Calculated properties

MACE-MPA-0 (machine-learned potential) gives TaPdGe (P-62m, hexagonal) a ΔH_f of -0.36 eV per atom. MACE-MPA-0 (machine-learned potential) predicts that WC-type NbN (+0.5% uniaxial strain along [0001]) has a min. optical phonon freq. at Γ (imag. as negative) of 520.5 cm⁻¹. PET-MAD-S 1.6+D3(BJ) (machine-learned potential) predicts that ordered Cd₀.₂₅Zn₀.₇₅S (P3m1, trigonal) (+0.75% biaxial strain in the (10-10) plane) has a ΔE vs. the undeformed cell of 0.914 meV/atom and a ⟨σ_∥⟩ (tension positive) of 0.922 GPa. DFT-PBEsol gives Rh₃Co₇ (P3m1, trigonal) (-1% biaxial strain in the (0001) plane) an average volume per atom of 11.4 Å^3/atom. DFT-PBEsol gives VTiCN (R3m, rhombohedral) (+1% uniaxial strain along [1-100]) a lattice parameter along the a axis of 2.966 Å, a cell length c of 14.46 Å, a mass density of 5.677 g cm⁻³, an average nearest-neighbor distance ⟨d_NN⟩ of 2.072 Å, a minimum distance from Ti to its nearest neighbors of 2.099 Å and a d_max from Ti to its first coordination shell of 2.123 Å. MACE-MPA-0 (machine-learned potential) gives TiCu₃O₄ (P2/m, monoclinic) (at 3 GPa) an average volume per atom of 11.7 Å^3/atom. DFT (r2SCAN) predicts that YMn₃Nb₃Ge₆ (P6mm, hexagonal) (+1.6% biaxial strain in the (0001) plane, other dimensions held) has a N(E) within ~0.4 eV of E_F of 0.563 states/eV per atom, a spin polarisation near the Fermi level of -10.82 % and a highest spin moment of any atom of 3.026 Bohr magnetons. DFT-PBEsol gives a two-dimensional crystal of BSb (+1% biaxial strain in its plane) a ΔE vs. the undeformed cell of 4.790 meV/atom and an average in-plane stress (tensile positive) of 1.256 N/m. MACE-MPA-0 (machine-learned potential) gives ScNbO₄ (Cmmm, orthorhombic) (+0.75% uniaxial strain along [100]) a min. optical phonon freq. at Γ (imag. as negative) of -136.2 cm⁻¹. DFT-PBE predicts that HfVMn (Imma) (+2% uniaxial strain along [001]) has a lattice parameter along the a axis of 5.008 Å, a lattice parameter b of 5.090 Å, a cell length c of 7.196 Å, a mass density of 10.30 g cm⁻³, an average nearest-neighbor distance ⟨d_NN⟩ of 2.661 Å and a minimum distance from Hf to its nearest neighbors of 2.945 Å. LAK predicts that rock-salt PbS has a calculated lowest direct bandgap of 1.253 eV. Measurements on it find a smallest direct gap of 0.41 eV (rocksalt, 300 K). WC gives a sheet of SnPtTe4 a calculated electronic band gap of 0.00 eV. HSE06@PBE predicts that Cs₂YAgF₆ (Fm-3m, cubic) (+1.5% biaxial strain in the (110) plane) has a calculated electronic band gap of 5.32 eV. PBE+D3(BJ) gives InGa3Al2P6 (P-4m2) (-2% biaxial strain in the (110) plane) a calculated lowest direct bandgap of 1.311 eV. revPBE predicts that wurtzite GeC (at 3 GPa) has a calculated lowest direct bandgap of 3.071 eV. SevenNet-0 (machine-learned potential) predicts that a sheet of TaSTe (+4% biaxial strain in its plane) (remark: without LO-TO splitting) has a maximum zone-center phonon frequency (no LO-TO splitting) of 238 cm⁻¹. PBE0@PBE gives CaPb2Zr3O9 (Amm2) a calculated lowest direct bandgap of 5.179 eV. PBE+D3 gives ordered CGe₀.₅Si₀.₅ (C2/m, monoclinic) (at 6 GPa) a N(E) within ~0.2 eV of E_F of 0.149 states/eV per atom. GW (G0W0@PBE) predicts that ZnSe has a calculated lowest direct bandgap of 2.388 eV. Experimentally, it has a band gap of 2.58 eV (298 K). DFT-PBEsol gives Hg₂Nb₂O₇ pyrochlore (+1% biaxial strain in the (001) plane, other dimensions held) a ΔE vs. the undeformed cell of 2.841 meV/atom and a ⟨σ_∥⟩ (tension positive) of 3.448 GPa. PET-MAD-S 1.6 (machine-learned potential) predicts that SnC₃Si (R3m, rhombohedral) has an incompressibility of 187 GPa. PET-MAD-S 1.6 (machine-learned potential) gives PbSi7C8 (P3m1) an incompressibility of 188 GPa. DFT-PBEsol gives rock-salt SrTe (-1.2% biaxial strain in the (111) plane) an average volume per atom of 35.6 Å^3/atom. GW (G0W0@PBEsol) predicts that O3-NaCoO₂ (R-3m, rhombohedral) has a calculated lowest direct bandgap of 1.643 eV. SevenNet-0 (machine-learned potential) predicts that monoclinic CoSb₂ has an average volume per atom of 20.5 Å^3/atom. DFT-PBE predicts that AgBiO₂ (P4mm, tetragonal) (remark: doubtful: it includes the strain energy of another functional's geometry) has a ΔH_f of -0.50 eV per atom. SevenNet-0 (machine-learned potential) gives ScCdInO4 (R3m) (at 7.5 GPa) an average volume per atom of 13.5 Å^3/atom. PET-OMat-S (machine-learned potential) gives Ba₂PbOsO₆ (Fm-3m, cubic) (at 3 GPa) an average volume per atom of 16.1 Å^3/atom. MACE-MPA-0 (machine-learned potential) gives ZrTiN2 (P-6m2) an average volume per atom of 11.1 Å^3/atom. rSCAN gives PtVSi (P6₃/mmc, hexagonal) (-1.5% biaxial strain in the (0001) plane) a N(E) within ~0.2 eV of E_F of 0.616 states/eV per atom, a spin polarisation near the Fermi level of 40.71 % and a highest spin moment of any atom of 1.981 Bohr magnetons. DFT (LDA) predicts that In₅AlBi₆ (P-4m2, tetragonal) (remark: doubtful) has a N(E) within ~0.4 eV of E_F of 0.220 states/eV per atom. mBJ gives CaYScO₄ (I4mm, tetragonal) a hole effective mass (harmonic mean over directions) of 1.691 m_e.